| Formula | Symmetry | System | experimental value | Method | Remark | Result |
|---|---|---|---|---|---|---|
| InAlSc2 | Fm-3m | - | - | DFT-LDA | - | frequency of the lowest Γ-point optical mode (negative values denote imaginary frequencies) 177.5 1/cm |
| InAsO4 | I41/amd | - | InAsO4 (phase not stated): formation enthalpy -233.8 kcal/mol (298 K) | DFT (PBEsol) | - | enthalpy of formation -1.43 eV atom⁻¹ |
| Ag2BeI4 | I-42m | - | - | PET-MAD-S 1.6 (machine-learned potential) | - | frequency of the lowest Γ-point optical mode (negative values denote imaginary frequencies) 26.16 1/cm |
| Ba4SbTe2Cl | I4/mmm | - | - | PET-MAD-S 1.6 (machine-learned potential) | - | mean atomic volume 42.4 Å3/atom |
| WAlLuO6 | P312 | - | - | DFT (PBEsol) | - | Debye temperature derived from elastic moduli 486.4 K |
| TiSTe | P-3m1 | (0001)-plane biaxial strain: -4.5%, cell clamped out of plane | - | rVV10 | - | calculated bandgap 0.00 eV |
| RhYLiAs | F-43m | fixed LiYRhSb cell | - | vdW-DF | - | calculated bandgap 0.00 eV |
| Nb2Ba4O9 | P63/m | - | - | r2SCAN+D3(BJ) | - | static dielectric constant 17.6 |
| MnCrCaP2 | I-4m2 | +1.5% biaxial strain parallel to (100) | - | DFT (PBEsol) | - | unit cell dimension c 10.21 Å; mass density 4.630 g cm⁻³; avg. NN distance r_NN 2.419 Å; minimum distance from Ca to its nearest neighbors 3.011 Å; distance from calcium to the furthest atom in its first coordination sphere 3.226 Å; ε_⊥ (normal to the (100) plane) -1.092 % |
| Ga3BN2P2 | Pm | - | - | DFT (PBEsol) | - | Debye temperature derived from elastic moduli 580.0 K |
| IrCd2 | Fm-3m | - | - | DFT-LDA | - | enthalpy of formation 0.35 eV atom⁻¹ |
| Sc6BCSn2 | Fm-3m | - | - | r2SCAN meta-GGA | - | incompressibility 98 GPa |
| CaSeO4 | I-4 | - | - | DD-PBE0 | - | calculated bandgap 9.71 eV |
| PdV | P4/mmm | - | - | r2SCAN meta-GGA | - | frequency of the lowest Γ-point optical mode (negative values denote imaginary frequencies) 165.6 1/cm |
| Mg3ZnO4 | Pm | - | - | rigid-ion Morse (force field) | - | mean atomic volume 12.0 Å3/atom |
| HInSe2 | R3m | - | - | PBEsol+D3(BJ) | doubtful | mean atomic volume 22.5 Å3/atom |
| Cd4MgSSe4 | R3m | - | - | DFT (PBEsol) | - | mean atomic volume 27.0 Å3/atom |
| AgYBaS3 | Cmcm | - | - | r2SCAN meta-GGA | - | incompressibility 55 GPa |
| SnPd5 | C2/m | (010)-plane biaxial strain: +3%, cell clamped out of plane | - | HSE06 hybrid DFT | - | D(E) averaged from about 0.2 eV below to about 0.2 eV above E_F 0.385 states/eV per atom; strain energy per atom 27.69 meV per atom; direction-averaged in-plane stress σ_ip (positive for tension) 8.637 GPa |
| Mg2STe | R3m | - | - | r2SCAN+SOC | - | mean atomic volume 27.9 Å3/atom |
| ZrBi2SrO6 | R3 | - | - | HSE06 hybrid DFT | - | calculated smallest valence-to-conduction band gap at the same k-point 4.291 eV |
| KRbCs2I4 | Cmmm | - | - | HSE06 hybrid DFT | - | Hill-averaged shear modulus G_H 4.66 GPa; polycrystalline Young's modulus (Hill) 12.00 GPa; Γ-point frequency of the computational cell's topmost phonon branch 84.05 1/cm; enthalpy of mixing ΔH_mix from the Cmmm end members Rb3KI4 and Cs3KI4 9.323 meV per atom; polycrystalline Poisson's ratio ν (Hill average) 0.287; longitudinal acoustic velocity (polycrystalline average) 2.140 km/s |
| Ta3Sn | Pm-3n | -1.2% biaxial strain in the (001) plane | - | HSE06 hybrid DFT | - | D(E) averaged from about 0.2 eV below to about 0.2 eV above E_F 0.794 states/eV per atom; strain energy per atom 7.496 meV per atom; direction-averaged in-plane stress σ_ip (positive for tension) -4.973 GPa |
| CaBaTe2 | R-3m | - | - | DFT (PBEsol) | without LO-TO splitting | top zone-centre optical mode 184 1/cm |